When K2Pb2Te2S in C2/m is calculated with r²SCAN+rVV10, the Te 5s-band center vs. VBM (occupied states) is -10.69 eV, the Te 5p orbital occupancy per atom is 4.6, the Te 5p-band center vs. VBM (occupied states) is -2.05 eV, the S 3p orbital occupancy per atom is 5.0 and the S 3p-band center vs. VBM (occupied states) is -1.99 eV.
We ran r²SCAN+rVV10 on Rb3Cd2Cl4F3 in Imm2 and found that its hole effective mass along [001] is 0.59 m_0, its hole eff. mass (a direction) is 12 m_0 and its m_h* (∥ b) is 40 m_0.
We ran r²SCAN on CaLuCuSeS2 in Cmcm and found that its mean atomic volume is 21.2 Å^3/atom.
We ran r²SCAN with spin–orbit coupling on C8H13NO2 in P21 and found that its SOC-induced valence-band spin splitting is 0.00 meV and its conduction band spin-splitting energy is 0.00 meV.
When silver bismuth fluoride (Ag5Bi2F12) in C2/m is calculated with r²SCAN, the mean Ag Bader volume is 17.3 Å³, the mean Bi Bader volume is 15.7 Å³ and the mean F Bader volume is 12.9 Å³.
When the Ba-Au-In-Ga compound Ba2AuIn4Ga3 in P-4m2 is calculated with r²SCAN, the width of the energy range where the principal components of Re ε differ in sign is 0.00 eV and the interband ε_2 averaged over 800–2500 nm is 29.
We ran r²SCAN on ScP2O7 in P21 and found that its mean atomic volume is 14.9 Å^3/atom.
When Sr2GdCu2NbO8 in I4/mcm is calculated with HSE, the calculated band gap is 2.59 eV.